{"formula": "Ru3Ir intermetallic", "sg": "Pmmn, No. 59", "case": "(100)-oriented surface, 6.4 Å film", "xc": "MS-B86bl", "remark": "doubtful", "N(E) within ~0.2 eV of EF [states/eV per atom]": 1.226}
{"formula": "Mg8In3 intermetallic", "sg": "C2/m, No. 12", "case": "(100)-oriented surface, 4.8 Å film", "xc": "TM", "remark": "doubtful", "N(E) within ~0.2 eV of EF [states/eV per atom]": 0.477}
{"formula": "WRhPt intermetallic", "sg": "I4mm, No. 107", "case": "(110)-oriented surface, 9.7 Å film", "xc": "r²SCAN", "N(E) within ~0.2 eV of EF [states/eV per atom]": 0.990}
{"formula": "ordered Sc2AgIn0.5Al0.5 (10-10) surface", "sg": "R-3m, No. 166", "case": "7.0 Å film", "xc": "r²SCAN+D3(BJ)-ATM", "N(E) within ~0.2 eV of EF [states/eV per atom]": 0.892}
{"formula": "platinum vanadium selenide PtV2Se6", "sg": "C2/m, No. 12", "case": "freestanding sheet, 2 layers", "xc": "r²SCAN+D3(BJ)", "N(E) within ~0.2 eV of EF [states/eV per atom]": 0.330, "spin polarization P close to the Fermi level [%]": 50.43, "largest local magnetic moment (spin contribution) [μ_B]": 1.356}
{"formula": "yttrium manganese iron germanide YMnFeGe2", "sg": "I-4m2, No. 119", "case": "(100)-oriented surface, 3.9 Å film", "xc": "r²SCAN", "N(E) within ~0.2 eV of EF [states/eV per atom]": 0.374, "spin polarization P close to the Fermi level [%]": 67.57, "largest local magnetic moment (spin contribution) [μ_B]": 3.708}
{"formula": "AgCu2", "sg": "P3112", "case": "(0001) surface, 13.0 Å film", "xc": "AM05", "N(E) within ~0.2 eV of EF [states/eV per atom]": 0.315}
{"formula": "La4InGa2 intermetallic", "sg": "R-3m, No. 166", "case": "(10-11)-oriented surface, 8.9 Å film", "xc": "GGA-PBEsol", "N(E) within ~0.2 eV of EF [states/eV per atom]": 0.809}
{"formula": "YNbAsO (100) surface", "sg": "P4/nmm, No. 129", "case": "9.8 Å film", "xc": "GGA-PBEsol", "N(E) within ~0.2 eV of EF [states/eV per atom]": 0.455}
{"formula": "titanium copper silicide Ti2Cu3Si", "sg": "P63/mmc, No. 194", "case": "(10-10)-oriented surface, 4.2 Å film", "xc": "GGA-PBEsol", "N(E) within ~0.2 eV of EF [states/eV per atom]": 1.062, "spin polarization P close to the Fermi level [%]": 17.05}
{"formula": "Sr4Mg3Zn2 intermetallic", "sg": "C2/m, No. 12", "case": "(110)-oriented surface, 8.5 Å film", "xc": "r²SCAN+rVV10", "N(E) within ~0.2 eV of EF [states/eV per atom]": 0.907}
{"formula": "LaCoSb2", "sg": "P4/nmm", "xc": "HSE06", "N(E) within ~0.2 eV of EF [states/eV per atom]": 0.275, "spin polarization P close to the Fermi level [%]": 3.28, "largest local magnetic moment (spin contribution) [μ_B]": 1.904}
{"formula": "YNi4ZnSn2 intermetallic", "sg": "R-3m, No. 166", "case": "(11-20)-oriented surface, 8.4 Å film", "xc": "r²SCAN+rVV10", "N(E) within ~0.2 eV of EF [states/eV per atom]": 0.661}
{"formula": "Nb3Au intermetallic", "sg": "P4/mmm, No. 123", "case": "(110)-oriented surface, 4.8 Å film", "xc": "v2-sregTM", "remark": "doubtful", "N(E) within ~0.2 eV of EF [states/eV per atom]": 1.133}
{"formula": "Ce2Ni2Sn intermetallic", "sg": "Immm, No. 71", "case": "(001)-oriented surface, 3.9 Å film", "xc": "GGA-PBEsol", "N(E) within ~0.2 eV of EF [states/eV per atom]": 2.913, "spin polarization P close to the Fermi level [%]": 88.64, "largest local magnetic moment (spin contribution) [μ_B]": 0.906}
{"formula": "ScTi4Ir5", "sg": "P4/mmm", "xc": "GGA-PBEsol", "N(E) within ~0.2 eV of EF [states/eV per atom]": 0.824, "GH [GPa]": 90.19, "Hill Young's modulus EH [GPa]": 239.0, "elastic modulus C11 [GPa]": 385.1, "elastic modulus C12 [GPa]": 135.8, "elastic modulus C13 [GPa]": 166.1}
{"formula": "RhPt2 intermetallic", "case": "(001)-cut slab, about 12 Å thick, with Ir for the outermost Pt", "xc": "r²SCAN", "N(E) within ~0.2 eV of EF [states/eV per atom]": 1.750}
{"formula": "dimagnesium silicide (10-10) surface", "sg": "P-62m, No. 189", "case": "6.1 Å film", "xc": "HSE06", "remark": "doubtful", "N(E) within ~0.2 eV of EF [states/eV per atom]": 0.476}
{"formula": "TaIrCo intermetallic", "sg": "P63/mmc, No. 194", "xc": "HISS+SOC", "N(E) within ~0.2 eV of EF [states/eV per atom]": 0.391}
{"formula": "strontium ruthenium nickel silicide SrRuNiSi2", "sg": "I-4m2, No. 119", "xc": "HISS+SOC", "N(E) within ~0.2 eV of EF [states/eV per atom]": 0.214}
{"formula": "Ti3W2Zn", "sg": "P4/mmm", "xc": "WC", "N(E) within ~0.2 eV of EF [states/eV per atom]": 1.191}
{"formula": "titanium chromium carbide TiCrC", "sg": "R3m, No. 160", "case": "(11-20)-oriented surface, 5.9 Å film", "xc": "GGA-PBEsol", "N(E) within ~0.2 eV of EF [states/eV per atom]": 0.874}
{"formula": "IrRh2Ni2Al5 intermetallic", "sg": "R3m, No. 160", "xc": "LDA", "N(E) within ~0.2 eV of EF [states/eV per atom]": 0.433}
{"formula": "Au3Cu2In intermetallic", "sg": "Cmmm, No. 65", "case": "(010)-oriented surface, 12.9 Å film", "xc": "WC", "N(E) within ~0.2 eV of EF [states/eV per atom]": 0.302}